Calculated properties

Task: estimate the PBEsol on rescaled r2SCAN geometries result for He trapped at a vacancy of Ti in TiN in Fm-3m (remark: not checked against measurements).
Answer: log₁₀ cv for 50% He trapping at 100 °C (cv in vacancies per host atom) -53.9, log₁₀ cv for 50% He trapping at 400 °C (cv in vacancies per host atom) -30.0 and log₁₀ cv for 50% He trapping at 800 °C (cv in vacancies per host atom) -18.9